Calculated properties

tetragonal MnCu3S4 (I-42m) / DFT-r2SCAN / ħω_p (intraband, unscreened) 4.00 eV / minimum principal-axis bare plasma energy ħω_p,min 3.91 eV / lowest plasmon energy ħω_pl 1.76 eV / above-plasmon transparency window width 0.33 eV / solar-weighted absorptance of an optically thick sample 49 % / T_vis of a 10 nm film 70 %
tetragonal Ni4MgSr2Ge3 (P-4m2) / DFT-r2SCAN / ħω_p (intraband, unscreened) 4.11 eV / minimum principal-axis bare plasma energy ħω_p,min 3.38 eV / lowest plasmon energy ħω_pl 14.00 eV / −ε′/ε″ (633 nm) 0.54 / solar-weighted absorptance of an optically thick sample 39 % / T_vis of a 10 nm film 39 %
VMo5 (Cmmm) / DFT-r2SCAN / ħω_p (intraband, unscreened) 7.58 eV / minimum principal-axis bare plasma energy ħω_p,min 7.36 eV / lowest plasmon energy ħω_pl 11.15 eV / −ε′/ε″ (633 nm) 0.04 / solar-weighted absorptance of an optically thick sample 34 % / T_vis of a 10 nm film 14 %
trigonal Cr2C (P-3m1) / DFT-r2SCAN / ħω_p (intraband, unscreened) 3.90 eV / lowest plasmon energy ħω_pl 12.33 eV / solar-weighted absorptance of an optically thick sample 41 % / T_vis of a 10 nm film 14 % / average imaginary part of the interband relative permittivity (800–2500 nm) 33
hexagonal SnCu6Pd (P-6m2) / DFT-r2SCAN / ħω_p (intraband, unscreened) 5.87 eV / minimum principal-axis bare plasma energy ħω_p,min 5.52 eV / lowest plasmon energy ħω_pl 12.11 eV / −ε′/ε″ (633 nm) 0.99 / solar-weighted absorptance of an optically thick sample 27 % / T_vis of a 10 nm film 27 %
tetragonal Co5Fe3 (I4mm) / DFT-r2SCAN / ħω_p (intraband, unscreened) 6.99 eV / minimum principal-axis bare plasma energy ħω_p,min 6.81 eV / lowest plasmon energy ħω_pl 6.88 eV / −ε′/ε″ (633 nm) 0.20 / solar-weighted absorptance of an optically thick sample 34 % / T_vis of a 10 nm film 26 %
MgPdIn2 (Cmcm) / DFT-r2SCAN / ħω_p (intraband, unscreened) 5.98 eV / minimum principal-axis bare plasma energy ħω_p,min 5.74 eV / lowest plasmon energy ħω_pl 11.61 eV / −ε′/ε″ (633 nm) 0.29 / solar-weighted absorptance of an optically thick sample 32 % / T_vis of a 10 nm film 17 %
cubic Co4MgTb (F-43m) / DFT-r2SCAN / ħω_p (intraband, unscreened) 4.01 eV / lowest plasmon energy ħω_pl 14.50 eV / −ε′/ε″ (633 nm) 0.55 / solar-weighted absorptance of an optically thick sample 36 % / T_vis of a 10 nm film 25 % / average imaginary part of the interband relative permittivity (800–2500 nm) 49
orthorhombic Al2AuPd2 (Cmc21) / DFT-r2SCAN / ħω_p (intraband, unscreened) 5.60 eV / minimum principal-axis bare plasma energy ħω_p,min 4.76 eV / lowest plasmon energy ħω_pl 16.89 eV / −ε′/ε″ (633 nm) 0.48 / solar-weighted absorptance of an optically thick sample 34 % / T_vis of a 10 nm film 37 %
Sc2PtB6 (Pbam) / DFT-r2SCAN / ħω_p (intraband, unscreened) 2.29 eV / minimum principal-axis bare plasma energy ħω_p,min 2.09 eV / lowest plasmon energy ħω_pl 20.71 eV / solar-weighted absorptance of an optically thick sample 49 % / T_vis of a 10 nm film 30 % / spectral width of the hyperbolic regime 0.00 eV
Cu4ScSe4 (I-42m) / DFT-r2SCAN / ħω_p (intraband, unscreened) 2.39 eV / lowest plasmon energy ħω_pl 15.34 eV / solar-weighted absorptance of an optically thick sample 73 % / T_vis of a 10 nm film 78 % / spectral width of the hyperbolic regime 0.00 eV / average imaginary part of the interband relative permittivity (800–2500 nm) 2.8
orthorhombic Sn2Ga2Sc5 (Cmce) / DFT-r2SCAN / ħω_p (intraband, unscreened) 1.97 eV / minimum principal-axis bare plasma energy ħω_p,min 1.72 eV / lowest plasmon energy ħω_pl 14.20 eV / −ε′/ε″ (633 nm) 0.10 / solar-weighted absorptance of an optically thick sample 46 % / T_vis of a 10 nm film 36 %
monoclinic Nb8C3N2 (C2/m) / DFT-r2SCAN / ħω_p (intraband, unscreened) 3.57 eV / minimum principal-axis bare plasma energy ħω_p,min 3.25 eV / lowest plasmon energy ħω_pl 20.98 eV / solar-weighted absorptance of an optically thick sample 43 % / T_vis of a 10 nm film 21 % / spectral width of the hyperbolic regime 0.00 eV
trigonal SnInPd4Y2 (P-3m1) / DFT-r2SCAN / ħω_p (intraband, unscreened) 4.99 eV / minimum principal-axis bare plasma energy ħω_p,min 3.51 eV / lowest plasmon energy ħω_pl 12.20 eV / −ε′/ε″ (633 nm) 0.75 / solar-weighted absorptance of an optically thick sample 39 % / T_vis of a 10 nm film 53 %
tetragonal Bi4Au3AgSr2 (P-4m2) / r²SCAN+rVV10 / ħω_p (intraband, unscreened) 3.85 eV / minimum principal-axis bare plasma energy ħω_p,min 2.45 eV / lowest plasmon energy ħω_pl 11.21 eV / solar-weighted absorptance of an optically thick sample 48 % / T_vis of a 10 nm film 25 % / spectral width of the hyperbolic regime 0.00 eV
V2W3Cr (Cmmm) / DFT-r2SCAN / ħω_p (intraband, unscreened) 6.51 eV / minimum principal-axis bare plasma energy ħω_p,min 6.26 eV / lowest plasmon energy ħω_pl 12.28 eV / solar-weighted absorptance of an optically thick sample 36 % / T_vis of a 10 nm film 16 % / spectral width of the hyperbolic regime 0.00 eV
hexagonal HgAgAc (P-6m2) / DFT-r2SCAN / ħω_p (intraband, unscreened) 4.61 eV / minimum principal-axis bare plasma energy ħω_p,min 3.72 eV / lowest plasmon energy ħω_pl 7.45 eV / −ε′/ε″ (633 nm) 1.1 / solar-weighted absorptance of an optically thick sample 33 % / T_vis of a 10 nm film 39 %
CuAl2Se4 (P-42m) / DFT-r2SCAN / ħω_p (intraband, unscreened) 2.53 eV / minimum principal-axis bare plasma energy ħω_p,min 1.22 eV / lowest plasmon energy ħω_pl 1.44 eV / above-plasmon transparency window width 0.00 eV / solar-weighted absorptance of an optically thick sample 74 % / T_vis of a 10 nm film 89 %
tetragonal PtPd3 (I4/mmm) / DFT-r2SCAN / ħω_p (intraband, unscreened) 6.40 eV / minimum principal-axis bare plasma energy ħω_p,min 5.94 eV / −ε′/ε″ (633 nm) 1.0 / solar-weighted absorptance of an optically thick sample 23 % / T_vis of a 10 nm film 21 % / spectral width of the hyperbolic regime 0.00 eV
tetragonal AuAgYbSi2 (I-4m2) / DFT-r2SCAN / ħω_p (intraband, unscreened) 4.57 eV / minimum principal-axis bare plasma energy ħω_p,min 4.35 eV / lowest plasmon energy ħω_pl 15.20 eV / solar-weighted absorptance of an optically thick sample 45 % / T_vis of a 10 nm film 34 % / spectral width of the hyperbolic regime 0.00 eV
ScAu5 (Cmmm) / DFT-r2SCAN / ħω_p (intraband, unscreened) 5.64 eV / minimum principal-axis bare plasma energy ħω_p,min 4.73 eV / lowest plasmon energy ħω_pl 10.65 eV / −ε′/ε″ (633 nm) 0.44 / solar-weighted absorptance of an optically thick sample 37 % / T_vis of a 10 nm film 39 %
orthorhombic Al2Ga3Mg (Cmmm) / DFT-r2SCAN / ħω_p (intraband, unscreened) 10.46 eV / minimum principal-axis bare plasma energy ħω_p,min 10.10 eV / lowest plasmon energy ħω_pl 14.21 eV / −ε′/ε″ (633 nm) 1.5 / solar-weighted absorptance of an optically thick sample 11 % / T_vis of a 10 nm film 8 %
tetragonal TiScP (P4/nmm) / DFT-r2SCAN / ħω_p (intraband, unscreened) 3.44 eV / minimum principal-axis bare plasma energy ħω_p,min 2.32 eV / lowest plasmon energy ħω_pl 18.06 eV / solar-weighted absorptance of an optically thick sample 50 % / T_vis of a 10 nm film 33 % / spectral width of the hyperbolic regime 0.00 eV
tetragonal TaZr2ScO (P4/mmm) / DFT-r2SCAN / ħω_p (intraband, unscreened) 4.46 eV / lowest plasmon energy ħω_pl 8.78 eV / −ε′/ε″ (633 nm) 0.13 / solar-weighted absorptance of an optically thick sample 39 % / T_vis of a 10 nm film 20 % / spectral width of the hyperbolic regime 0.00 eV
Ti6BeSb2 (P-62m) / DFT-r2SCAN / ħω_p (intraband, unscreened) 2.24 eV / minimum principal-axis bare plasma energy ħω_p,min 1.41 eV / lowest plasmon energy ħω_pl 17.39 eV / solar-weighted absorptance of an optically thick sample 46 % / T_vis of a 10 nm film 25 % / spectral width of the hyperbolic regime 0.00 eV
tetragonal Pt2DySi2 (I4/mmm) / DFT-r2SCAN / ħω_p (intraband, unscreened) 5.25 eV / minimum principal-axis bare plasma energy ħω_p,min 4.82 eV / lowest plasmon energy ħω_pl 15.77 eV / −ε′/ε″ (633 nm) 0.26 / solar-weighted absorptance of an optically thick sample 41 % / T_vis of a 10 nm film 35 %
CaLaN4 (C2) / DFT-r2SCAN / ħω_p (intraband, unscreened) 4.89 eV / minimum principal-axis bare plasma energy ħω_p,min 2.91 eV / lowest plasmon energy ħω_pl 3.12 eV / above-plasmon transparency window width 0.12 eV / −ε′/ε″ (633 nm) 4.2 / solar-weighted absorptance of an optically thick sample 34 %
cubic IrFeTaTi (F-43m) / DFT-r2SCAN / ħω_p (intraband, unscreened) 3.96 eV / lowest plasmon energy ħω_pl 17.03 eV / solar-weighted absorptance of an optically thick sample 42 % / T_vis of a 10 nm film 21 % / average imaginary part of the interband relative permittivity (800–2500 nm) 38
Pd5Te (C2/m) / DFT-r2SCAN / ħω_p (intraband, unscreened) 3.49 eV / minimum principal-axis bare plasma energy ħω_p,min 2.96 eV / −ε′/ε″ (633 nm) 0.35 / solar-weighted absorptance of an optically thick sample 38 % / T_vis of a 10 nm film 27 % / spectral width of the hyperbolic regime 0.00 eV
tetragonal ZnCu8 (I4/mmm) / DFT-r2SCAN / ħω_p (intraband, unscreened) 8.46 eV / minimum principal-axis bare plasma energy ħω_p,min 8.28 eV / lowest plasmon energy ħω_pl 10.39 eV / −ε′/ε″ (633 nm) 2.4 / solar-weighted absorptance of an optically thick sample 17 % / T_vis of a 10 nm film 44 %
orthorhombic YGeBi (Cmcm) / r²SCAN+rVV10 / ħω_p (intraband, unscreened) 5.46 eV / minimum principal-axis bare plasma energy ħω_p,min 2.35 eV / lowest plasmon energy ħω_pl 14.89 eV / −ε′/ε″ (633 nm) 0.09 / solar-weighted absorptance of an optically thick sample 38 % / T_vis of a 10 nm film 27 %
tetragonal TiCu2Sb (P4/mmm) / DFT-r2SCAN / ħω_p (intraband, unscreened) 4.32 eV / minimum principal-axis bare plasma energy ħω_p,min 3.63 eV / lowest plasmon energy ħω_pl 15.83 eV / solar-weighted absorptance of an optically thick sample 49 % / T_vis of a 10 nm film 29 % / spectral width of the hyperbolic regime 0.00 eV